First-principles data

Calculations on ordered Hf<sub>0.5</sub>Ti<sub>0.5</sub>ZrO in P1 with DFT (LDA) (remark: doubtful: it includes the strain energy of another functional's geometry) yield a ΔE relative to the Pm ordered structure (46% unlike pairs) of -1.034 meV/atom. Calculations on Al<sub>4</sub>NP<sub>2</sub>Sb in Amm2 (Pm-type order, 62% pairs of dissimilar atoms) with AM05 (remark: doubtful: it includes the strain energy of another functional's geometry) yield a ΔE relative to the Pm ordered structure (46% unlike pairs) of 28.22 meV/atom.